crystal; system; method; remark; height of O above the clean surface's top atoms [Å]; distance from O to the nearest Cu [Å]; distance from O to the nearest other O of the layer [Å]; Bader charge of O [e]
subsurface interstitial O under the Cu(111) surface; the most weakly bound atom of an adsorbed layer of 9.9 O atoms/nm² (5 per cell), with the others left on the surface, most stable site up to 2.15 Å deep; rev-vdW-DF2; "the layer reconstructs the surface, and other reconstructions may be lower; a host atom moved far off its site; metastable, as a structure with a displaced host atom lies lower"; -0.70; 1.92; 2.93; -1.02